Compound  Symmetry  System  Functional  Remark  Result
α-aluminum(III) oxide  R-3c, rhombohedral  zinc–zinc defect pair (Zn_Al–Zn_Al), charge +1, spin 3/2, about C1 symmetry, nucleus: O with 2 Al at 1.87 to 1.95 Å and 2 Zn at 1.99 to 2.05 Å, with the most spin  r2SCAN on HSE06 geometries  the ground state is unsure  eQV_zz/h at the ¹⁷O nucleus -7.04 MHz; local spin population from Voronoi analysis 0.366 electrons
baddeleyite-type hafnium(IV) oxide  -  niobium–tin defect pair (Nb_Hf–Sn_Hf), charge -2, spin 1/2, about C1 symmetry, nucleus: O with 3 Hf at 2.07 to 2.32 Å and 1 Nb at 2.27 Å, 2.27 Å from the atom with the most spin  PBEsol on HSE06 geometries  the sign means little, as η is near 1  eQV_zz/h at the ¹⁷O nucleus -1.26 MHz